Within PBEsol, HfMoN2 in P3m1 is found to have a cell parameter a of 2.938 Å, a c-axis length of 17.17 Å, a density of 11.74 g/cm^3, a mean nearest-neighbour (NN) spacing of 2.210 Å, a shortest Mo–neighbor distance in the first coordination shell of 2.186 Å and a largest Mo–ligand distance in the first coordination shell of 2.198 Å.

Within PBE+D3, AuZn in R-3m is found to have a DOS within ~0.2 eV of E_F of 0.301 states/eV per atom and a Fermi-surface average of v_F of 11.01 10⁵ m/s.

Within HSE06@PBE, BeGeP2 in I-42d (-1.5% uniaxial strain along [001]) is found to have a calculated minimum vertical band gap of 1.739 eV.

Within PBE+D3(BJ)+SOC, a 2D slab of LiAlBr4 (remark: doubtful: it includes the strain energy of another functional's geometry) is found to have a formation energy from the elements of -1.40 eV per atom.

Sn2PbSi in P3m1 was studied in PET-OMAD-S (machine-learned potential), where its G_VRH equals 16.53 GPa, its Young's modulus (Voigt–Reuss–Hill average) equals 43.86 GPa, its elastic constant C11 equals 64.45 GPa, its elastic constant C12 equals 31.68 GPa, its elastic constant C13 equals 26.89 GPa and its elastic constant C33 equals 79.81 GPa.

Within PET-OMat-S (machine-learned potential), CoNi3Ge4 in Pm (biaxially strained by -3.6% in the (001) plane, cell otherwise fixed) is found to have an E_strain of 41.25 meV/atom and an average in-plane stress (σ_xx + σ_yy)/2 (tensile > 0) of -14.87 GPa.

LuYO3 in P3m1 was studied in MACE-MPA-0 (machine-learned potential), where its bulk modulus B_0 equals 155 GPa.

Experimentally, WN (P-6m2) has a formation enthalpy of -24.5 kJ/mol (δ, WC-type, 298 K). Within SevenNet-0 (machine-learned potential), hexagonal WN in P-6m2 is found to have a formation energy from the elements of -0.21 eV per atom.

Within PBE, HfTi3Si2Ge2 in Pmmm is found to have a calculated band gap E_g of 0.00 eV.

Within PET-MAD-S 1.6+D3(BJ) (machine-learned potential), Ga4Al2SbPAs4 in C2 ((001) biaxial strain, ε = -1%) is found to have an E_strain of 1.537 meV/atom and an average in-plane stress (σ_xx + σ_yy)/2 (tensile > 0) of -1.084 GPa.

VCo2NiSi2 in Pmc21 was studied in SevenNet-0 (machine-learned potential) (remark: without LO-TO splitting), where its highest Γ-point phonon frequency equals 441 cm-1.

LiKBr2 in P4/mmm was studied in PBE, where its formation energy from the elements equals -1.51 eV per atom.